First-principles data

rev-vdW-DF2 gives the reaction NH2* + O* → NH* + OH* on N/Ti-terminated TiN(100) a d(N–H) at the transition state for the bond being cleaved of 1.41 Å, a d(H–O) at the transition state for the incipient bond of 1.16 Å, a ν_imag of the transition state (magnitude, slab frozen) of 904 cm^-1, a net atomic Bader charges summed over the adsorbate in the transition state of -1.37 e and a change in forward activation energy on including zero-point energy of -0.12 eV.